At the r2SCAN+rVV10 level, a short-circuited Mo(110)/wurtzite Al0.67Sc0.33N(0001)/Mo(110) capacitor (8 cation planes thick, ordered alloy with zigzag chains of the rarer cation, bcc Mo strained to fit the film, abrupt single-domain model, with W in place of the metal of the electrode's first plane at its top interface, polarized away from the top interface) (remark: not checked against measurements) shows a modification-induced shift of the top electron barrier height relative to the unmodified interface of -0.04 eV.
At the PBEsol level, silver segregated at the Mo(110)∥N-terminated wz-AlN(000-1) coincidence interface (solute coverage 1 atom per 0.84 nm², 6:5 coincidence cell, 19.5° rotation, AlN strained 1.4% and -0.6%) (remark: the same calculation in r2SCAN missed its lab check; an idealized interface, with no sites tried inside the AlN) shows a change in ideal work of separation per segregant atom, Rice-Wang thermodynamic model, segregant on the Mo fracture surface (negative if embrittling) of -0.77 eV.
According to r2SCAN+rVV10, a Pca2_1 HfO2 (111) slab in vacuum (5 cation layers) (c as the polar axis, 4 O removed from each side per 45 Å² cell, 2 F added for every O removed) (remark: not checked against measurements; the k-mesh can miss a band edge) has an IP (P⁻ surface) of 8.70 eV and an EA (negative polar face) of 4.52 eV.
According to binary-encounter-Bethe (BEB) theory on G0W0 levels//ωB97X-D3(BJ), gaseous AlFI2 (name: fluorodiiodoaluminium) (remark: not checked against measurements) has a total electron-impact ionization cross section at 12 eV of 1.01 Å², a total electron-impact ionization cross section at 15 eV of 3.48 Å², a total electron-impact ionization cross section at 20 eV of 7.01 Å², a total electron-impact ionization cross section at 30 eV of 11.3 Å², a total electron-impact ionization cross section at 50 eV of 13.8 Å² and a total electron-impact ionization cross section at 70 eV of 13.8 Å².
According to rev-vdW-DF2//r2SCAN+rVV10, the reaction MeOH → OMe* + H* (dissociative adsorption) on uncovered GaAs(110) surface (surface supercell of 1.35 nm²) (remark: not checked against measurements) has an adsorption energy of the reactant before it reacts (negative values mean binding) of -0.83 eV, a reaction energy relative to the separated reactants of 0.04 eV and a product energy referenced to the separated reactants, at the energetically preferred site found of -0.39 eV.
According to r2SCAN-D4//ωB97X-D3(BJ), the gas-phase oxidative addition Pt(acac)2 + CH3OH → PtH(CH3O)(acac)2 (acac: acetylacetonate) (remark: the same calculation in ωB97M-V missed its lab check on transition metals' reaction enthalpies) has a H(products) − H(reactants) at 298 K of 60.5 kJ/mol.
According to r2SCAN+rVV10, a free-standing (001) film of 6 cation layers cut from monoclinic (P21/c) ZrO2 (2×1 cell, bare, doped with 1 Zn for Zr and 1 O vacancy per 54 Å² cell, dopants in the second cation layer) (remark: not checked against measurements) has a doping energy with wurtzite ZnO as Zn reservoir and monoclinic ZrO2 as product phase of 1.049 eV per Zn and a doping-induced change in the vacuum level difference (dopant-side surface minus opposite surface) of -0.11 eV.
According to r2SCAN+rVV10, the reaction La-O + HCl → La-Cl + H-O of one molecule with one La-O bond in LaAlO3 with an amorphous structure (at one 2.6 Å bond picked for a low product, with the attacked La bonded to 7 O, and the leaving O to 4 La at angles of 97°, 113° and 126° to the bond, in the product) (remark: a learned potential made the glass; other bonds change too; the molecule falls apart with no barrier) has a La–O distance for the scissile bond (attacked to departing atom) of 3.63 Å, an interatomic distance from the attacked La center to the Cl of the reacting molecule of 2.90 Å, a distance between the Cl of the molecule and the transferred H of 3.05 Å and an O···H distance (leaving atom to transferred atom) of 0.99 Å.
At the transition-state theory on RPBE//r2SCAN+rVV10 level, the reaction O-H* + BH3 → O-BH2* + H2 (first ligand exchange) on α-cristobalite SiO2(101) at a hydroxyl coverage of 4.9 nm⁻² (one OH per silanol Si) (simulation cell of area 1.63 nm²) (remark: r2SCAN+rVV10 missed its lab check on barriers) shows a log10 of the reaction rate per free site (s⁻¹) from the gas phase at 1 Torr and 100 °C of -6.0, a log10 of the reaction rate per free site (s⁻¹) from the gas phase at 1 Torr and 200 °C of -4.5, a log10 of the reaction rate per free site (s⁻¹) from the gas phase at 1 Torr and 300 °C of -3.6, a log10 of the reaction rate per free site (s⁻¹) from the gas phase at 1 Torr and 400 °C of -2.9, a log10 of the first-order rate constant in s⁻¹ for barrier crossing from the adsorbed state at 100 °C of -0.4 and a log10 of the first-order rate constant in s⁻¹ for barrier crossing from the adsorbed state at 200 °C of 2.1.
According to r2SCAN, an extra H atom in amorphous Ru70Ta30 (in one cell, at the most stable site, with nearby atoms Ru 1.87, Ru 2.07, Ru 2.08, Ru 2.09, Ta 2.23, Ta 2.68 Å away, without zero-point energy) (remark: this method missed its lab check on diffusion barriers; a learned potential made the glass) has a solution energy per atom at the energetically most favourable site, relative to H2(g) of -0.28 eV.
At the r2SCAN level, an O atom (bonded to 1 In, 1 Ga and 1 Zn; 2.95 Å from the defect) at interstitial H (charge +1; as a hydroxyl; nearest metals Ga at 2.4 Å, Ga at 2.5 Å, Zn at 2.9 Å, In at 3.1 Å and Ga at 3.2 Å) in amorphous In-Ga-Zn oxide (In:Ga:Zn = 1:2:1) (remark: not checked against measurements; a learned potential made the glass; without the cell's charged background, about 0.2 eV higher per unit of positive charge; with the core hole its sign may differ) shows an initial-state O 1s core-level shift (CLS) from the mean O binding energy in the defect-free film of 0.20 eV and a defect-induced initial-state shift in the O 1s binding energy of the same atom of 0.19 eV.
According to r2SCAN on r2SCAN+rVV10 geometries, a Cl atom (bonded to Mo, and to Ta of the surface; Cl-Mo 2.56 Å, Cl-surface Ta 2.46 Å; one of 2 alike) of intact adsorbed MoOCl4 on bare cubic TaN(100), distorted (coverage 0.65 per nm²) (remark: the thin slab distorts; the surface is metastable, as it has a lower form; partly dissociated, with a bond stretched by over 18%; at best metastable, as a reacted form is lower) has a ground-state Bader charge of Cl of -0.62 e, a Bader charge on Cl in the core-hole state, including the charge of the hole of -0.02 e, a Bader electrons gained by the adsorbate upon core-hole creation (overestimates the charge transfer) of 0.61 and an initial-state Cl 2p3/2 CLS range over like atoms (max − min) of 0.16 eV.
According to rev-vdW-DF2, Ru(CO)4 adsorbed on Ru(0001) precovered with 5.0 O per nm² (1.59 nm² cell) (remark: a ligand is bound by another atom than usual) has a Bader charge on the adsorbate (net) of -0.69 e, a ΔΦ (after minus before adsorption) of 0.15 eV and a highest unscaled harmonic adsorbate frequency ω_max of 2034 cm⁻¹.
According to r2SCAN ΔSCF on r2SCAN+rVV10 geometries, an O atom (bonded to C, and to Si of the surface) of intact adsorbed Co2(CO)8 on pristine CoSi2(111) terminated by a complete Si–Co–Si triple layer (surface coverage 0.91 nm⁻²) (remark: not checked against measurements; at best metastable, as a reacted form is lower) has a ΔEB(O 1s) + Φ(adsorbate-free surface), relative to the average over 6 O bonded to C in gaseous Co2(CO)8 of -3.09 eV, an initial-state part of the O 1s shift (relative to O bonded to C in gaseous Co2(CO)8, a mean over 6 such atoms, after adding the adsorbate-free surface's work function) of -0.43 eV and a final-state (screening) part of the O 1s shift (relative to O bonded to C in gaseous Co2(CO)8, a mean over 6 such atoms, after adding the adsorbate-free surface's work function) of -2.66 eV.
According to HISS, V_O near the a-Al2O3/β-Ga2O3(-201) interface (1.1 Å into the β-Ga2O3 layer from interface 1, site with 3 gallium neighbours) (remark: one site in one model; not converged with the cell's size; the same calculation in HSE06 missed its lab check) has a defect transition energy (+2/0) measured upward from the top of the β-Ga2O3 valence band of 3.12 eV.
At the r2SCAN level, interstitial Zn near the interface of amorphous SiO2 on amorphous InGaZnO4 (model 2) (3.9 Å into the amorphous SiO2 from interface 2, bonded to 3 O at charge +2, unbonded at charge 0) (remark: one site in one model; one charge is only metastable; not converged with the cell's size; its depth differs with its charge; the same calculation in HSE06 missed its lab check) shows a trap energy ET − EV for the +2/+1 transition, with respect to the a-InGaZnO4 valence band of 3.04 eV.
According to r2SCAN, a Zn atom (bonded to 4 O; 3.12 Å from the defect) at interstitial H (charge -1; as H on metal; nearest metals Zn at 1.7 Å, Zn at 1.9 Å, In at 2.3 Å, Zn at 2.5 Å and Zn at 3.1 Å) in amorphous oxide with a metal composition of In:Ga:Zn = 5:1:6 (remark: such values missed their lab check; a learned potential made the glass; usually not the lowest form at this charge; includes a lasting rearrangement of the glass) has a zinc-67 quadrupolar coupling C_Q of -14.2 MHz and an EFG asymmetry parameter η of 0.29.
At the rev-vdW-DF2 level, the band of the antisymmetric Hf-Cl stretch of Cl bonded to Hf (mixed with the motion of the slab's own bonds; one mode per cell) at the reacting site after the step N-H* + HfCl4 → N-HfCl3* + HCl on 2×1-reconstructed (100) face of silicon with each row consisting of identically oriented NH2–Si–Si–H dimers (simulation cell of 1.2 nm²) (remark: not checked against measurements; the product may have lower forms; less sure, as it couples to atoms that were held) shows an out-of-plane IR intensity per cell of 1.3 km/mol.
At the rev-vdW-DF2 level, TiF4* → TiF3* + F* on Si-terminated C54-TiSi2(111) with preadsorbed CH3 at 8.8 nm⁻² (A = 1.36 nm²) (remark: this method missed its lab check on clean surfaces' barriers; the surface itself rearranges; the layer rearranges into a higher form than its reference, and a lower one may exist; may include a further rebuilding of the surface; DFT didn't follow the whole path) shows an ETS − EIS, with the adsorbed reactant as initial state of 1.35 eV, a saddle-point energy with respect to the gaseous reactant of 1.06 eV and a transition-state energy relative to that on the clean surface, both referenced to the gas phase of 1.11 eV.
According to ωB97X-D3(BJ), the gas-phase protolysis Pt(MeCp)(CH3)3 + CH3SH → Pt(CH3S)(MeCp)(CH3)2 + CH4 has an entropy change of the reaction at 298 K and 1 bar of -43.0 J/(mol K) and a ZPE contribution to the enthalpy of reaction of 5.0 kJ/mol.
At the r2SCAN ΔSCF on r2SCAN+rVV10 geometries level, a C atom (in C4H12NSi; bonded to 3 H and C; one of 2 alike) of the adsorbed product of the step O-H* + SiH2(NEt2)2 → O-SiH2(NEt2)* + HNEt2 on dimerized Ge(100) (2×1) fully covered by OH/H pairs, one per dimer, with the OH groups in line along one side of the row (surface coverage 0.78 nm⁻²) (remark: not checked against measurements; the product may have lower forms) shows a core-level C 1s binding-energy shift relative to C bonded to 3 H and C in gaseous SiH2(NEt2)2 of -0.59 eV, an initial-state part of the C 1s shift (relative to C bonded to 3 H and C in gaseous SiH2(NEt2)2) of 0.43 eV and a final-state (screening) part of the C 1s shift (relative to C bonded to 3 H and C in gaseous SiH2(NEt2)2) of -1.02 eV.
At the r2SCAN+rVV10 level, a free-standing (001) film of 6 cation layers cut from antipolar orthorhombic (Pbca) HfO2 (indexed on a 10.0 × 5.2 × 5.0 Å cell, bare, doped with 2 Y for Hf and 1 O vacancy per 52 Å² cell, dopants in the middle layers) (remark: not checked against measurements) shows a mean doping-induced bond-vector change in cation layer 1 from the surface, averaged over both faces of 0.18 Å, a mean doping-induced bond-vector change in cation layer 2 from the surface, averaged over both faces of 0.21 Å and a mean doping-induced bond-vector change in cation layer 3 from the surface, averaged over both faces of 0.29 Å.
At the rev-vdW-DF2 level, the band of the C-C stretch of CH3 bonded to C (one mode per cell) at the reacting site before the step O-H* + O-ZnEt* → (O)2Zn* + C2H6 (earlier: ZnEt2 binds at O-H and loses Et as C2H6) on a-InGaZnO4 (6.9 OH/nm²) (simulation cell of 1.2 nm²) (remark: not checked against measurements; one small patch, and a learned potential made the glass) shows an out-of-plane IR intensity per cell of 0.0 km/mol.
At the LAK on r2SCAN geometries level, an O atom (bonded to 3 Ga; 3.64 Å from the defect) at an O vacancy (charge +2; the missing O was bonded to 3 Ga; nearest metals Ga at 2.1 Å, Ga at 2.1 Å, Ga at 2.2 Å, Ga at 3.1 Å and Ga at 3.1 Å) in amorphous Ga2O3 (remark: such values missed their lab check; a learned potential made the glass) shows a C_Q(¹⁷O) of 4.88 MHz.
According to B3LYP-D4/C-PCM, the TS of water-induced Sn–O bond cleavage in Sn(OH)F2–OSn(OH)3, a SnO2 cluster model, in aqueous solution (3 further explicit waters, in pure water, hydrolysis; at this point: Sn-O breaks) has a distance between the central Sn and the leaving O of 3.107 Å and an imaginary frequency magnitude of 60 cm⁻¹.
According to harmonic transition-state theory on r2SCAN+rVV10//rev-vdW-DF2, CH3OH(ads) → CH2OH(ads) + H(ads) on Rh(211) at a CO precoverage of 9.4 nm⁻² (A = 1.07 nm²) (remark: the same calculation in rev-vdW-DF2 missed its lab check on clean surfaces' barriers; the barrier may be far too high, as the path may not begin at the reactant's lowest pose; any barrier to entering the layer is left out; the slab's lower magnetic state isn't used) has a log10 of the reactive sticking probability at 300 °C, assuming no blocking by the layer of -3.3.
According to r2SCAN, diffusion of interstitial Cl in niobium(III) nitride (NbN) [P-6m2, hexagonal] (resting state: Cl_N + kicked-out N) (remark: not checked against measurements; the small cell strains the interstitial, raising its energy; the small cell strains the saddle, raising its energy; a lower path may have been missed; reaching this path from the most stable site may cost more) has a migration barrier for 3D diffusion without ZPE correction of 4.21 eV and a zero-point-corrected energy barrier to three-dimensional migration of 4.20 eV.
According to RPBE//rev-vdW-DF2, dissociation of adsorbed SiH3Cl into SiH3* and Cl* on Si-terminated NiSi2(111) bearing 1.7 PF3 per nm² (A = 1.15 nm²) (remark: only an estimate, as no saddle converged; the reactant is unbound in this method, so this means little) has an ETS − EIS, with the adsorbed reactant as initial state of 0.67 eV.
At the HSE06 on r2SCAN geometries level, a Ga atom (neighbours O at 1.83, 1.84 and 1.90 Å; nearest metal Ga at 3.17 Å; 1.62 Å from the defect) with the most spin in its sphere at an O vacancy (charge +1; the missing O was bonded to 1 In and 2 Ga; nearest metals Ga at 1.6 Å, In at 2.1 Å, Ga at 2.8 Å, In at 3.4 Å and Ga at 3.5 Å) in amorphous In-Ga-O with In:Ga = 1:1 (remark: a learned potential made the glass) shows a s-like net spin within the atom's PAW radius of 0.074 electrons, a np↑ − np↓ within the atomic PAW sphere of 0.090 electrons and a d-projected spin population within the atomic PAW sphere of 0.014 electrons.
According to r2SCAN, antipolar orthorhombic Pbca HfO2 with a lanthanum cation fraction of 12.5% and a compensating oxygen-vacancy concentration of 3.12% of O sites (coherent with the (111) plane of the polar phase at -2% biaxial strain, in its own most stable orientation, one SQS supercell (Hf28La4O62)) (remark: not checked against measurements) has a shortest lattice parameter of the pseudocubic cell of 5.033 Å, a bpc (apc ≤ bpc ≤ cpc) of 5.141 Å and a largest pseudocubic lattice parameter of 5.259 Å.
At the r2SCAN level, an O atom (bonded to 1 In and 3 Zn; 2.93 Å from the defect) at an O vacancy (charge +2; the missing O was bonded to 1 In and 3 Zn; nearest metals Zn at 2.0 Å, Zn at 2.1 Å, Zn at 2.5 Å, In at 2.8 Å and In at 2.9 Å) in amorphous In-Zn oxide (In:Zn = 1:2) (remark: not checked against measurements; a learned potential made the glass; includes a lasting rearrangement of the glass; without the cell's charged background, about 0.2 eV higher per unit of positive charge; with the core hole its sign may differ) shows an initial-state O 1s core-level shift (CLS) from the mean O binding energy in the defect-free film of 0.24 eV and a defect-induced initial-state shift in the O 1s binding energy of the same atom of 0.14 eV.
According to r2SCAN ΔSCF on r2SCAN+rVV10 geometries, a C atom (in C9H24HfN3; bonded to 2 H, N and C; one of 3 alike) of the adsorbed product of the step O-H* + Hf(NEtMe)4 → O-Hf(NEtMe)3* + HNEtMe on hydroxylated wurtzite ZnO(10-10) with 3.0 terminal OH, 3.0 bridging OH and 3.0 H2O per nm² (surface coverage 0.75 nm⁻²) (remark: its lab check passed, but had no case like this; the product may have lower forms) has a C 1s BE (vs. E_vac of the adsorbate-free surface, one-point calibration to experiment) of 290.07 eV.